Calculated properties

| formula | symmetry | case | method | remark | result | experimental value |
|---|---|---|---|---|---|---|
| WSSe | - | isolated sheet, two layers, parallel, Se over a hollow | PET-OMat-S+D3(BJ) (machine-learned potential) | - | bilayer binding energy 0.535 J m⁻² | - |
| CdCl2 | - | sheet, two layers, parallel, Cl over Cd | DFT-LDA | - | E_vac − E_VBM 8.0 eV | - |
| ordered Ge0.5Sn0.25Si0.25O2 | P1 | 1 + 1 superlattice | GGA-PBEsol | - | volume per atom 15 Å³/atom | - |
| Al2AgCuSe4 | Pc | 2 + 2 superlattice | GGA-PBE | - | crystal density 4.739 g cm⁻³; avg. NN distance r_NN 2.450 angstrom; cell length a 6.964 angstrom; lattice constant b 8.236 angstrom; c lattice constant 6.932 angstrom; β (conventional cell) 107.4 degrees | - |
| CdZnHf | Imma | 1 + 1 superlattice | PET-OMat-S (machine-learned potential) | - | ΔE_f 0.0 eV/atom | - |
| Al2ZnNa6 | C2/m | - | GGA-PBE | - | D(E) averaged from about 0.4 eV below to about 0.4 eV above E_F 0.459 states/eV per atom | - |
| ordered Ga2P0.5As0.5Bi | Cm | - | DFT-LDA | - | D(E) averaged from about 0.4 eV below to about 0.4 eV above E_F 0.140 states/eV per atom | - |
| InTe | - | isolated sheet, two layers, turned 180°, Te over Te | RPBE+D3(BJ) | - | E_vac − E_VBM 5.1 eV | - |
| ordered CdTe0.25S0.25Se0.5 | P2/m | 2 + 2 superlattice | GGA-PBE | - | ΔE_f -0.4 eV/atom | - |
| w-InN | - | - | HSEsol | - | calculated band-gap energy 0.7 eV | band gap 0.7 eV (wurtzite, 298 K, approximate) |
| ordered Li2InSb0.5As0.5 | Pmma | 2 + 2 superlattice | PET-OMAD-S (machine-learned potential) | - | volume per atom 18 Å³/atom | - |
| VPO3 | - | isolated sheet, two layers, parallel, O over a deeper O | DFT-LDA | doubtful: the cells may be in different spin or electronic states, so their differences needn't come from the stated change | CBM depth below vacuum 4.8 eV | - |